{"formula": "Cu2Sb-type MnAlGe", "sg": "P4/nmm", "case": "-1% uniaxial strain along [001]", "xc": "r2SCAN", "average lateral strain [%]": 0.254}
{"formula": "ordered In0.5Al0.5P0.5Sb0.5", "sg": "R3m", "case": "(0001) biaxial strain, ε = -3.6%", "xc": "PET-MAD-S 1.6 (machine-learned potential)", "average volume per atom [A^3/atom]": 25.9}